First-principles data

WC gives the (001) α-gallium(II) bromide surface (5.0 Å thick) an ionisation energy of 6.4 eV.